Calculated properties

At the r2SCAN level, SrIn4Sn (P6/mmm) shows a mean Bader charge (Sr) of 1.34 e, a mean Bader charge (In) of -0.26 e and a mean Bader charge (Sn) of -0.28 e.
At the r2SCAN level, CuGaAl4 (I41/amd) shows a mean Bader charge (Cu) of -3.08 e, a mean Bader charge (Ga) of -2.53 e and a mean Bader charge (Al) of 1.40 e.
At the r²SCAN+rVV10 level, C16H15NO4S (P-1) shows a mean Bader charge (C) of 0.19 e, a mean Bader charge (H) of 0.13 e, a mean Bader charge (O) of -1.23 e, a mean Bader charge (N) of -1.36 e and a mean Bader charge (S) of 1.28 e.
At the r²SCAN+rVV10 level, C32H16I2N8Sn (P-1) shows a mean Bader charge (Sn) of 2.19 e, a mean Bader charge (C) of 0.27 e, a mean Bader charge (N) of -1.35 e, a mean Bader charge (H) of 0.07 e and a mean Bader charge (I) of -0.54 e.
According to r2SCAN, YNiGe (Pnma) has a mean Bader charge (Y) of 1.67 e, a mean Bader charge (Ni) of -0.69 e and a mean Bader charge (Ge) of -0.97 e.
At the r2SCAN level, LaY2Ru (Cmcm) shows a mean Bader charge (La) of 0.58 e, a mean Bader charge (Y) of 0.97 e and a mean Bader charge (Ru) of -2.52 e.
At the r2SCAN level, Zr3TiZn2 (P4/mmm) shows a mean Bader charge (Zr) of 0.70 e, a mean Bader charge (Ti) of 0.18 e and a mean Bader charge (Zn) of -1.14 e.
At the r2SCAN level, Mg3IrPd2Ga3 (P-62m) shows a mean Bader charge (Mg) of 1.60 e, a mean Bader charge (Ir) of -1.68 e, a mean Bader charge (Pd) of -1.58 e and a mean Bader charge (Ga) of 0.02 e.
According to r2SCAN, BaSr3Ag (P2_1/m) has a mean Bader charge (Ba) of 0.65 e, a mean Bader charge (Sr) of 0.56 e and a mean Bader charge (Ag) of -2.34 e.
According to r2SCAN, MgAlIO6 (P-31c) has a mean Bader charge (Mg) of 1.79 e, a mean Bader charge (Al) of 2.59 e, a mean Bader charge (I) of 3.69 e and a mean Bader charge (O) of -1.35 e.
According to r²SCAN+rVV10, NH4H2PO2 (Cmme) has a mean Bader charge (N) of -1.24 e, a mean Bader charge (H) of 0.15 e, a mean Bader charge (P) of 3.43 e and a mean Bader charge (O) of -1.54 e.
At the r²SCAN+rVV10 level, Ti3IrSe8 (R-3m) shows a mean Bader charge (Ti) of 1.69 e, a mean Bader charge (Ir) of 0.23 e and a mean Bader charge (Se) of -0.66 e.
According to r2SCAN, CaLu2O4 (Fd-3m) has a mean Bader charge (Ca) of 1.59 e, a mean Bader charge (Lu) of 2.16 e and a mean Bader charge (O) of -1.48 e.
According to r2SCAN, MgZr3Tc2 (P4/mmm) has a mean Bader charge (Zr) of 1.03 e and a mean Bader charge (Tc) of -1.81 e.
According to r2SCAN, Nb4GaC2As (P-6m2) has a mean Bader charge (Nb) of 1.39 e, a mean Bader charge (Ga) of -0.73 e, a mean Bader charge (C) of -1.87 e and a mean Bader charge (As) of -1.10 e.
At the r2SCAN level, iron monostannide (C2/m) shows a mean Bader charge (Fe) of 0.04 e and a mean Bader charge (Sn) of -0.04 e.
At the r2SCAN level, FeNi2PdPt (P21/m) shows a mean Bader charge (Fe) of 0.70 e, a mean Bader charge (Ni) of 0.03 e, a mean Bader charge (Pd) of -0.20 e and a mean Bader charge (Pt) of -0.56 e.
At the r2SCAN level, NbNiAuAl (P4mm) shows a mean Bader charge (Nb) of 0.95 e, a mean Bader charge (Ni) of -1.51 e, a mean Bader charge (Au) of -1.27 e and a mean Bader charge (Al) of 1.83 e.
According to r²SCAN+rVV10, C28H16Br4N4 (P-1) has a mean Bader charge (C) of 0.13 e, a mean Bader charge (H) of 0.07 e, a mean Bader charge (N) of -1.26 e and a mean Bader charge (Br) of 0.04 e.
According to r2SCAN, CrNi3Sb4 (P-3m1) has a mean Bader charge (Cr) of 0.75 e, a mean Bader charge (Ni) of -0.22 e and a mean Bader charge (Sb) of -0.02 e.
At the r²SCAN+rVV10 level, CsHTe (Amm2) shows a mean Bader charge (Cs) of 0.77 e, a mean Bader charge (H) of -0.02 e and a mean Bader charge (Te) of -0.74 e.
According to r2SCAN, Ba6Ag5Ge (Immm) has a mean Bader charge (Ba) of 1.15 e, a mean Bader charge (Ag) of -1.04 e and a mean Bader charge (Ge) of -1.72 e.
At the r2SCAN level, barium zinc oxide (R-3m) shows a mean Bader charge (Ba) of 1.60 e, a mean Bader charge (Zn) of 1.01 e and a mean Bader charge (O) of -1.31 e.
According to r²SCAN+rVV10, La6IrS5 (C2/m) has a mean Bader charge (La) of 1.60 e, a mean Bader charge (Ir) of -2.04 e and a mean Bader charge (S) of -1.51 e.